Computed values

1. HfPtNiZn in F4̄3m: MS-B86bl formation enthalpy -0.68 eV/atom
2. Pd₂CuSn in I4/mmm, -1.5% (010) biaxial strain: MACE-MPA-0 (machine-learned potential) (remark: without LO-TO splitting) ω_max(Γ) 180 cm^-1
3. Zr₄Al in I4/m: PBEsol resistivity–mean free path product in the basal plane 12.80 10⁻¹⁶ Ω m², ρ0 × λ (∥ c) 9.250 10⁻¹⁶ Ω m², Hill-averaged Poisson ratio 0.338, aggregate compressional wave velocity VP 4.895 km/s, transverse wave speed cT in a polycrystalline solid 2.419 km/s, ΘD (elastic) 293.6 K
4. KAlS₂ in P4̄m2: r2SCANh calculated band gap 3.00 eV